DFT results

rev-vdW-DF2 run on cyclo[CH2CH2CH2CHCH] adsorbed on Si-terminated ZrSi2(021) (axes c < a < b) finished: change in zero-point vibrational energy (ZPVE) upon adsorption = 0.01 eV, sum of net atomic Bader charges over the adsorbate = -1.21 e, work function shift on adsorption at 1 adsorbate per 0.92 nm² = -0.82 eV, highest harmonic wavenumber of the adsorbate = 2995 cm⁻¹
rev-vdW-DF2 run on CH3CH2CH2CH3 adsorbed on Mo(110) finished: change in zero-point vibrational energy (ZPVE) upon adsorption = -0.05 eV, sum of net atomic Bader charges over the adsorbate = -0.09 e, work function shift on adsorption at 1 adsorbate per 1.12 nm² = -0.59 eV, highest harmonic wavenumber of the adsorbate = 3007 cm⁻¹
rev-vdW-DF2 run on C6H6 adsorbed on Si-terminated TiSi(210) (axes b < c < a) finished: change in zero-point vibrational energy (ZPVE) upon adsorption = 0.02 eV, sum of net atomic Bader charges over the adsorbate = -0.04 e, work function shift on adsorption at 1 adsorbate per 0.97 nm² = -0.52 eV, highest harmonic wavenumber of the adsorbate = 3098 cm⁻¹
rev-vdW-DF2 run on Ir(acac)3 adsorbed on Ir(111), acac: acetylacetonate finished: change in zero-point vibrational energy (ZPVE) upon adsorption = -0.06 eV, sum of net atomic Bader charges over the adsorbate = -0.43 e, work function shift on adsorption at 1 adsorbate per 1.61 nm² = -1.87 eV, highest harmonic wavenumber of the adsorbate = 3112 cm⁻¹
rev-vdW-DF2 run on CO_ads on ruthenium (10-15) finished: change in zero-point vibrational energy (ZPVE) upon adsorption = 0.04 eV, sum of net atomic Bader charges over the adsorbate = -0.82 e, work function shift on adsorption at 1 adsorbate per 1.35 nm² = 0.08 eV, highest harmonic wavenumber of the adsorbate = 1131 cm⁻¹
rev-vdW-DF2 run on adsorbed Al(N(CH3)2)3 on the aluminum-terminated (110) surface of Al3Ti finished: change in zero-point vibrational energy (ZPVE) upon adsorption = 0.04 eV, sum of net atomic Bader charges over the adsorbate = -0.93 e, work function shift on adsorption at 1 adsorbate per 1.87 nm² = -0.48 eV, highest harmonic wavenumber of the adsorbate = 3010 cm⁻¹
rev-vdW-DF2 run on surface-bound CH3F on silicon-terminated tetragonal MoSi2(112) finished: change in zero-point vibrational energy (ZPVE) upon adsorption = 0.02 eV, sum of net atomic Bader charges over the adsorbate = -0.04 e, work function shift on adsorption at 1 adsorbate per 1.24 nm² = -0.19 eV, highest harmonic wavenumber of the adsorbate = 3037 cm⁻¹
rev-vdW-DF2 run on SiI3OC(CH3)(CHC(CH3)(O)) adsorbed on the Si termination of IrSi(011) (unit cell with b < a < c) (remark: a lower, chelated state may have been missed) finished: change in zero-point vibrational energy (ZPVE) upon adsorption = -0.01 eV, sum of net atomic Bader charges over the adsorbate = -1.22 e, work function shift on adsorption at 1 adsorbate per 1.57 nm² = -0.42 eV, highest harmonic wavenumber of the adsorbate = 3084 cm⁻¹
rev-vdW-DF2 run on CF4_ads on cobalt (0001) finished: change in zero-point vibrational energy (ZPVE) upon adsorption = 0.02 eV, sum of net atomic Bader charges over the adsorbate = -0.04 e, work function shift on adsorption at 1 adsorbate per 0.85 nm² = -0.09 eV, highest harmonic wavenumber of the adsorbate = 1191 cm⁻¹
rev-vdW-DF2 run on atomic Cl adsorbed on Ni/Si-terminated NiSi(010) (axes b < a < c) finished: change in zero-point vibrational energy (ZPVE) upon adsorption = 0.03 eV, sum of net atomic Bader charges over the adsorbate = -0.74 e, work function shift on adsorption at 1 adsorbate per 1.16 nm² = 0.14 eV, highest harmonic wavenumber of the adsorbate = 303 cm⁻¹
rev-vdW-DF2 run on atomic fluorine adsorbed on copper (111) finished: change in zero-point vibrational energy (ZPVE) upon adsorption = 0.04 eV, sum of net atomic Bader charges over the adsorbate = -0.69 e, work function shift on adsorption at 1 adsorbate per 0.9 nm² = 0.20 eV, highest harmonic wavenumber of the adsorbate = 308 cm⁻¹
rev-vdW-DF2 run on AlCl_ads on nickel (111) finished: change in zero-point vibrational energy (ZPVE) upon adsorption = 0.04 eV, sum of net atomic Bader charges over the adsorbate = 1.00 e, work function shift on adsorption at 1 adsorbate per 0.85 nm² = 0.26 eV, highest harmonic wavenumber of the adsorbate = 574 cm⁻¹